According to PBEsol ΔSCF on r2SCAN+rVV10 geometries, a surface Ta atom (bonded to 5 N, and to Co of the adsorbate; 0.6 Å below the adsorbate-free surface's top heavy atom; one of 2 alike) beside intact adsorbed CoCp2 on structurally distorted (100)-oriented cubic TaN with a bare surface (coverage 0.65 per nm²) (remark: its lab check passed, but had no case like this; the thin slab distorts; the surface is metastable, as it has a lower form; partly dissociated, with a bond stretched by over 18%; the slab is probably too thin, so it may be 0.4 eV off) has a XPS chemical shift of Ta 4f7/2 from the substrate component of -0.22 eV.